Computed values

YAlSi in I41md by r²SCAN+SOC => density of states within about 0.2 eV of the Fermi level 0.114 states/eV per atom
CaHg, (110) slab, about 10 Å thick, with Zn for the outermost Hg by DFT (LDA) => density of states within about 0.2 eV of the Fermi level 0.798 states/eV per atom
Au₂In in I4/mcm by HSE12s => density of states within about 0.2 eV of the Fermi level 0.241 states/eV per atom
TiTa₅W₆(001) surface in Immm, 6.8 Å film by DFT-PBEsol => density of states within about 0.2 eV of the Fermi level 0.985 states/eV per atom
SrMgAgAl₂(010) surface in Imm2, 6.8 Å film by DFT-HSE06 => density of states within about 0.2 eV of the Fermi level 0.573 states/eV per atom
ZrMo3C2N2 in C2/m, (010) surface, 5.9 Å film by DFT-r2SCAN => density of states within about 0.2 eV of the Fermi level 0.551 states/eV per atom
VB3 in R-3m, (11-20) surface, 4.4 Å film by r²SCAN+D3(BJ) => density of states within about 0.2 eV of the Fermi level 0.317 states/eV per atom
Mg4NiCu2 in R-3m, (0001) surface, 7.0 Å film by DFT-PBEsol => density of states within about 0.2 eV of the Fermi level 0.600 states/eV per atom
BaSi2 in P6/mmm, (10-11) surface, 17.3 Å film by DFT (LDA) => density of states within about 0.2 eV of the Fermi level 0.395 states/eV per atom
Ag₂Te₃(001) surface in Immm, 14.9 Å film by DFT-r2SCAN => density of states within about 0.2 eV of the Fermi level 0.295 states/eV per atom
La₂AsTe(101̄0) surface in R3̄m, 11.4 Å film by optB88-vdW => density of states within about 0.2 eV of the Fermi level 0.531 states/eV per atom
B2 ScPt in Pm-3m by rev-vdW-DF2 => density of states within about 0.2 eV of the Fermi level 0.596 states/eV per atom, mean Fermi velocity 7.502 10⁵ m/s